Compound, Symmetry, System, Functional, Remark, Result
Sn₄Fe₃, "C2/m, No. 12", -, SCAN+rVV10, -, average DOS within approximately ±0.4 eV of the Fermi level 0.474 states/eV per atom; largest single-site spin moment (m_max) 2.479 μB
Al₇Ga₅, "C2/m, No. 12", -, PBEsol, -, average DOS within approximately ±0.4 eV of the Fermi level 0.402 states/eV per atom
Sc2Ir5P2, P4/mmm, "Pt substituting for Ir (14-fold site), 1 in 20", HSE06, -, average DOS within approximately ±0.4 eV of the Fermi level 0.228 states/eV per atom
In₃S₄, "P1̄, No. 2", "P substituting for S (5-fold site), 1 out of 20", r²SCAN, -, average DOS within approximately ±0.4 eV of the Fermi level 0.177 states/eV per atom
La2BiO2, I4/mmm, "Sr substituting for Bi, 1 in 5", PBEsol, -, average DOS within approximately ±0.4 eV of the Fermi level 0.114 states/eV per atom
AlAu₂Y₃Mg₃, "P6̄2m, No. 189", "neutral native Mg interstitial, periodic cell with 27 atoms", WC, -, average DOS within approximately ±0.4 eV of the Fermi level 0.553 states/eV per atom
Zn3Ga2Ge3N8, Cmm2, "In substituting for Ge (site 2 of 2), 1 in 6", PBEsol, -, average DOS within approximately ±0.4 eV of the Fermi level 0.147 states/eV per atom
Mo₂HfN₃, "P6₃22, No. 182", "neutral O in an interstitial position, periodic cell with 36 atoms", HSE06, -, average DOS within approximately ±0.4 eV of the Fermi level 0.236 states/eV per atom
ZnIn5Te8, C2, "neutral F interstitial, 28-atom cell", BEEF-vdW, -, average DOS within approximately ±0.4 eV of the Fermi level 0.290 states/eV per atom
PtNi₆Ge₄, "P3m1, No. 156", "In substituting for Ge (site 1 of 4), 1 out of 12", rMS-RPBEl, -, average DOS within approximately ±0.4 eV of the Fermi level 0.549 states/eV per atom
V3Cr5, Im-3m, -, MN12-L, -, average DOS within approximately ±0.4 eV of the Fermi level 0.742 states/eV per atom
IrPdV₁₄, "Pm3̄m, No. 221", -, HISS, "doubtful: the average over energy may be far from the value at the Fermi level itself, and can even change the other way", average DOS within approximately ±0.4 eV of the Fermi level 0.797 states/eV per atom
rock-salt InAs, "Fm3̄m, No. 225", "Cu substituting for In, 1 out of 16", HSE06, -, average DOS within approximately ±0.4 eV of the Fermi level 0.453 states/eV per atom
Al₂IrRu₃Ti₂, "P4/mmm, No. 123", "Mo substituting for Ru (next to 4 Al and 4 Ti), 1 out of 12", r²SCAN, -, average DOS within approximately ±0.4 eV of the Fermi level 0.450 states/eV per atom
AuPd₆Sb₂, "C2/m, No. 12", "neutral Au vacancy, periodic cell with 36 atoms", BEEF-vdW, -, average DOS within approximately ±0.4 eV of the Fermi level 0.449 states/eV per atom
Co₈Nb₃Ta, "P3m1, No. 156", "neutral Nb vacancy (next to 12 Co and 4 Nb), periodic cell with 36 atoms", PBEsol, -, average DOS within approximately ±0.4 eV of the Fermi level 1.384 states/eV per atom; spin polarization near the Fermi level -8.49 %; net spin magnetic moment per cell 10.1 μB; largest single-site spin moment (m_max) 0.696 μB